HSE06+D3 run on YBiO2S (space group P3m1) finished: E_f = -2.21 eV/atom
r2SCAN run on ScCuPb (space group P63mc), (10-12) surface (remark: on the Cu side of (10−12), nearest to Cu) finished: r²SCAN co-adsorption energy of adjacent CH₄ fragments = -0.86 eV